DFT results

compound & space group & system & theory & remark & m$_{e}$* [mₑ] & measured \\
\hline
K4Au2PBi & Amm2 & +2% uniaxial strain along [100], other dimensions held & GGA-PBEsol & - & 0.36 & - \\
AuCs$_{5}$O$_{2}$Te & P4/mmm, no. 123 & +0.75% uniaxial strain along [001] & revTPSS & doubtful & 0.59 & - \\
ScSbSe$_{3}$ & P2$_{1}$/m, no. 11 & +1.6% biaxial strain in the (001) plane, other dimensions held & LAK & - & 0.75 & - \\
HgSn$_{2}$Pb$_{3}$S$_{6}$ & C2/m, no. 12 & - & r2SCAN meta-GGA & - & 0.21 & - \\
beta-cristobalite silicon(IV) oxide & I$\bar{4}$2d, no. 122 & +2.4% biaxial strain in the (100) plane & DFT-LDA & - & 0.70 & SiO2 (amorphous): electron mass 0.5 m_e (film, tunnelling effective mass, thermally grown thin oxide, Fowler-Nordheim tunnelling) \\
TiBi$_{2}$CaO$_{6}$ & R3, no. 146 & - & AM05 & doubtful & 1.64 & - \\
WIn$_{6}$O$_{12}$ & R$\bar{3}$, no. 148 & +2.4% uniaxial strain along [0001] & TPSS & - & 0.23 & - \\
C7H4BrNS & P21 & - & rVV10 & - & 2.25 & - \\
zirconium oxide (ZrO$_{2}$) & Pca2$_{1}$, no. 29 & +3% shear strain between [010] and [100] & BLYP & doubtful & 1.84 & - \\
Hf$_{2}$Te$_{3}$SCl$_{4}$ & Cm, no. 8 & - & rev-vdW-DF2 & doubtful & 0.36 & - \\
Cu$_{2}$Mg$_{2}$Ca$_{3}$As$_{4}$ & P$\bar{3}$m1, no. 164 & - & TASK & - & 0.47 & - \\
Au$_{5}$K$_{7}$Sb$_{4}$O$_{16}$ & P2, no. 3 & - & HSE06 hybrid DFT & - & 0.56 & - \\
C16H11N3 & P-1 & at 2 GPa & r2SCAN meta-GGA & doubtful & 5.06 & - \\
CrLiRb$_{2}$I$_{6}$ & P$\bar{3}$m1, no. 164 & - & r2SCAN meta-GGA & doubtful & 1.01 & - \\
Mg$_{2}$Pb$_{2}$SSe$_{3}$ & P4mm, no. 99 & +3% biaxial strain in the (110) plane, other dimensions held & GLLB-SC & doubtful & 0.43 & - \\
strontium monosulfide (SrS) & Pm$\bar{3}$m, no. 221 & at 1.5 GPa & AM05 & - & 0.33 & - \\